Calculated properties

Task: estimate the r2SCAN with HSE06 band edges result for a F substitutional on O (F_O) in Ba₂LaSbO₆ (R3̄, rhombohedral).
Answer: free-to-bound emission linewidth at 300 K (hole capture in charge state -1) 0.72 eV

Q: What does r2SCAN meta-GGA give for the (110) facet of magnesium indium fluoride (MgIn₂F₄) (C2/c, monoclinic) (terminated by In over F, from the bulk band edges)?
A: The E_vac − E_CBM is 2.7 eV.